Computed values

Q: What does RPBE//rev-vdW-DF2 give for cyclo[CH(Si)CHCHCHCH]* on Si-terminated NiSi₂(111) (remark: the same calculation in rev-vdW-DF2 missed its lab check)?
A: The formation energy taking SiH₄(g), CH₄(g) and H₂(g) as reference states is 6.85 eV.